Calculated properties

crystal	system	method	remark	+1/0 trap level above the Si0.75Ge0.25 valence band edge [eV]	0/-1 trap level above the Si0.75Ge0.25 valence band edge [eV]
normal Si-Si bond with an extra F atom near the interface of SiO2 on the (001) face of Si0.75Ge0.25 strained to Si	within Si0.75Ge0.25, 1.6 Å from interface no. 1	HSE06 hybrid DFT	one site in one model; a metastable level; its depth differs with its charge; this method missed its lab check	0.85	0.33